Calculated properties

r2SCAN+rVV10 gives a neutral vacant Ni site in CuNi2Ru (space group P-6m2, #187) (vs. pure elements, 36 atoms/cell) a formation energy E_f of 1.68 eV.
r2SCAN predicts that the (10-10) face of IrBaO3 (space group P63mc, #186) (14.8 Å thin film) (remark: doubtful: the cells may differ in a second way, such as a distortion that only some of them made, so their differences needn't come from the stated change) has a surface energy σ of 0.51 J/m^2.
PBEsol predicts that CdZn2Mg3Se3Te3 (space group Cm, #8) has a B0 of 47 GPa.
PBEsol gives LaPt (space group Cmcm) an electronic DOS in a window of about ±0.4 eV centered on the Fermi energy of 0.680 states/eV per atom.
MS-B86bl predicts that neutral antisite Au on the Ca sublattice (next to 2 Au and 14 Zn) in Zn9Au2Ca3 (space group C2/m, #12) (periodic cell with 28 atoms) has an electronic DOS in a window of about ±0.4 eV centered on the Fermi energy of 0.361 states/eV per atom.
PBEsol gives ZnNiFe2N (space group P4/mmm, #123) an elastic stiffness coefficient c13 of 121.5 GPa, an elastic stiffness coefficient c33 of 363.2 GPa, an elastic stiffness coefficient c44 of 84.06 GPa, a largest local magnetic moment (spin contribution) of 1.698 Bohr magnetons and a Hill-averaged Poisson ratio of 0.288.
PBEsol predicts that Ga2ZnSeTe3 (space group P1, #1) has a directionally averaged hole effective mass (harmonic mean) of 0.205 m0, a G_Hill of 21.95 GPa, a Young's modulus (Voigt–Reuss–Hill average) of 54.72 GPa, a highest phonon frequency at q = 0 for the cell used in the calculation of 227.5 cm-1, a Hill-averaged Poisson ratio of 0.247 and a longitudinal acoustic velocity (polycrystalline average) of 3.406 km s⁻¹.
HSE06 gives the (10-11) face of AlB2-type ZrB2 (10.8 Å thin film) a calculated band-gap energy of 0.00 eV.
LDA predicts that the (001) surface of AgGaOS (space group P21/c) (11.6 Å film) has an ionization potential of 6.30 eV.
r2SCAN predicts that neutral interstitial Sn in Sn3Nb2Zr3 (space group P63/mcm, #193) (vs. pure elements, 32 atoms/cell) has a formation energy E_f of 0.09 eV.
HSE06 gives neutral antisite N on the P sublattice in Al5NP4 (space group I-4, #82) (vs. pure elements, 30 atoms/cell) a formation energy E_f of -0.05 eV.
PBEsol gives Mg2Cd2S3Se (space group P4/mmm) a calculated band-gap energy of 0.00 eV.
PBEsol predicts that I incorporated on the Te sublattice in a sheet of Ga2S2Te (1-in-12 replacement) has a substitution energy of -0.59 eV.
BLYP predicts that W incorporated on the Cu sublattice in 3R delafossite CuYO2 (1-in-13 replacement) has a total spin magnetic moment of the cell of 0.999 Bohr magnetons and a largest local magnetic moment (spin contribution) of 0.570 Bohr magnetons.
r2SCAN predicts that the (100) face of CuNaF3 (space group Pnma, #62) (11.1 Å thin film) has an ionization potential of 6.63 eV.
r2SCAN gives As incorporated on the O sublattice (6-fold site) in orthorhombic NbKO3 (1-in-18 replacement) a unit cell dimension a of 3.845 Å, a b-axis lattice constant of 6.541 Å, a c of 6.527 Å, a mean dopant–nearest-neighbour distance of 2.402 Å and a change in cell volume per atom of 20.10 %.